Computed values

GaAlK2Te4 in I-42m, #121 by HSE06 -> lowest ω_opt(Γ) (< 0 if imaginary) 58.77 cm⁻¹